Calculated properties

crystal	symmetry	system	functional	remark	result
Si vacancy near the interface of pseudomorphic Si₀.₇₅Ge₀.₂₅ on Si(001)	-	4.8 Å deep in Si₀.₇₅Ge₀.₂₅, measured from interface 1, 4-fold coordinated by Si	HISS	one site in one model; one charge is only metastable; the defect moves or rebonds away from this site; includes a wider rearrangement of the stack; the same calculation in HSE06 missed its lab check	Et − Ev (+2/0), Si₀.₇₅Ge₀.₂₅ -0.03 eV
amorphous HfO2 with 6.7 OH per nm²	-	tricarbonyl(trimethylenemethane)ruthenium adsorbed on a full inhibitor layer of acetylacetone (enol) (bound by Hacac + OH* → C5H7O2* + H2O; 3.3 per nm²), less one molecule per cell,, 1.19 nm² cell	optB88-vdW//r2SCAN+rVV10	not checked against measurements; one patch of a glass that a learned potential made	molecular E_ads, negative for exothermic adsorption -0.66 eV
the reaction AlH2I* → AlH2* + I* on Al-terminated Al3Ta(110)	-	-	RPBE//rev-vdW-DF2	-	activation barrier relative to the adsorbed reactant 0.54 eV; ETS − E(gas-phase reactant) -1.17 eV
amorphous In-Ga-Zn oxide (In:Ga:Zn = 3:1:2)	-	O atom (bonded to 2 In, 1 Ga and 1 Zn; to 1 In, 1 Ga and 2 Zn without the defect; 3.08 Å from the defect) at an O vacancy (charge +2; the missing O was bonded to 2 In and 1 Ga; nearest metals In at 2.2 Å, In at 2.5 Å, Ga at 3.0 Å, Ga at 3.1 Å and In at 3.3 Å)	r²SCAN	such values missed their lab check; a learned potential made the glass; includes a lasting rearrangement of the glass	¹⁷O C_Q -1.71 MHz; electric field gradient asymmetry parameter 0.68
amorphous In-Ga-Zn-O (In:Ga:Zn = 1:1:2)	-	nearest metal to an H on metal at interstitial H (charge -1)	r2SCAN ΔSCF	not checked against measurements; a learned potential made the glass; some sites include a lasting rearrangement of the glass; most sites probably have a lower form	site-to-site variation (1σ) in the Ga 2p core-level shift across the 5 sites where the atom in question is Ga 0.22 eV; site-to-site variation (1σ) in the Zn 2p core-level shift across the 14 sites where the atom in question is Zn 0.27 eV
H-free amorphous silicon oxycarbide with 9 at.% C (Si₄₂C₁₀O₆₄ model)	-	one CO molecule, at the TS, bottleneck of one cell, ring = 7 Si + 7 O, d(bottleneck center–nearest atom) = 2.31 Å in the unperturbed host, guest–host d_min = 2.52 Å for C···O	r2SCAN+rVV10	the glass is a bond-switching model; for the intact gas, which may also react with the glass	highest harmonic vibrational wavenumber of the guest in the rigid glass 2160 cm-1; 2nd highest harmonic eigenfrequency of the guest with the glass immobilised 280 cm-1; 3rd highest guest harmonic frequency in the frozen-host approximation 270 cm-1; 4th highest harmonic eigenfrequency of the guest with the glass immobilised 230 cm-1; 5th highest harmonic eigenfrequency of the guest with the glass immobilised 180 cm-1
rutile SnO₂	P4₂/mnm	pair made of a Sn vacancy and interstitial H (V_Sn–Hᵢ), charge -2, spin 1/2, about C1 symmetry, nucleus: Sn with 6 O at 1.94 to 2.13 Å, 2.1 Å from the atom with the most spin	r2SCAN on HSE06 geometries	the isotropic part lacks core polarization	isotropic ¹¹⁹Sn hyperfine coupling constant A_iso 172 MHz; axial component b of the tin-119 hyperfine tensor (A∥ = A_iso + 2b) 6.10 MHz
amorphous In-Ga-Zn oxide (In:Ga:Zn = 2:1:3)	-	O atom (neighbours Ga at 1.85 Å (which has 3 O), Zn at 1.90 Å (3 O), Zn at 1.97 Å (4 O); 3.13 Å from the defect) at an O vacancy (charge +1; the missing O was bonded to 1 Ga and 2 Zn; nearest metals Ga at 1.7 Å, Zn at 2.0 Å, Zn at 2.1 Å, Zn at 3.0 Å and Ga at 3.5 Å)	HSE06 on r2SCAN geometries	a learned potential made the glass; this form is never the stable one in HSE06	l = 0 component of the spin population in the atom's PAW augmentation sphere 0.005 electrons; spin-up minus spin-down p occupancy of the atom's PAW sphere 0.058 electrons
gas-phase dissociative electron attachment e⁻ + GaMe2(vinyl) → GaMe2⁻ + C2H3	-	-	ωB97M-V//ωB97X-D3(BJ)	not checked against measurements	Eth (thermochemical, 0 K) 2.64 eV
Ta at the Σ3 (112)[1-10] symmetric tilt grain boundary in bcc Mo	-	one solute atom per 0.73 nm²	GGA-PBEsol	only its sign in r2SCAN was checked against measurements	Rice-Wang ΔW_sep per solute, no solute migration to a better surface site after cleavage (< 0 embrittling) 0.12 eV
Mn at the coincidence interface of Rh(111) with Ta-terminated WC-type TaN(0001)	-	substituting for Rh 3.3 Å from the interface plane, one solute atom per 1.00 nm², matched at 16:13 surface cells, rotated by 13.9°, TaN strained by 1.5% and 1.5%	r²SCAN	not checked against measurements; an idealized interface, with no sites tried inside the TaN	solute binding energy relative to a substitutional site in bulk Rh, negative if bound 0.02 eV
the reaction Al(CH3)3* + CuCl* → Al(CH3)3Cl* + Cu* on Al-terminated θ-CuAl2(001)	-	-	optB88-vdW//rev-vdW-DF2	the same calculation in rev-vdW-DF2 missed its lab check	transition-state energy relative to the separately adsorbed reactants 0.40 eV
gas-phase reaction PbCl4 → PbCl3 + Cl	-	-	a collision-limit estimate on ωB97M(2)//PBE0-D3(BJ)	not checked against measurements	maximum possible log10 k∞ at 200 °C, k∞ in s⁻¹ -10.6; maximum possible log10 k∞ at 300 °C, k∞ in s⁻¹ -5.7; maximum possible log10 k∞ at 400 °C, k∞ in s⁻¹ -2.2
breakdown of CNCO already adsorbed on cobalt (0001) into CN* and CO*	-	-	optB88-vdW//rev-vdW-DF2	not checked against measurements	ΔrE for separately adsorbed species -1.07 eV
AlN	P63mc	Bi on N's site at the prismatic stacking fault on (11-20), with a shift of 1/2[1-101], charge 0	HSE06 on r2SCAN geometries	not checked against measurements	E_seg at the site nearest the fault plane, negative for binding -1.651 eV
clean tungsten (110) surface	-	HfCl4 adsorbed, 1.13 nm² periodic slab model	optB88-vdW//r2SCAN+rVV10	not checked against measurements	molecular E_ads, negative for exothermic adsorption -2.70 eV